Calculated properties

La2AuInTe5 in #36
functional: r²SCAN+rVV10
modulus of rigidity (G): 21.5 GPa
modulus of elasticity in tension: 56.3 GPa
Poisson ratio: 0.31
volumetric mass density: 7.09 g/cc
bulk modulus: 48.7 GPa
universal elastic anisotropy (A_U): 0.12

TlCl2 in I41/a
functional: r²SCAN+rVV10 shifted to the HSE06 gap
n_∞: 1.97
high-frequency dielectric constant ε_∞: 3.87
real part of the complex refractive index at 589 nm: 2.07
long-wavelength birefringence: 0.015
refractive-index anisotropy at 589 nm: 0.009
Abbe number: 11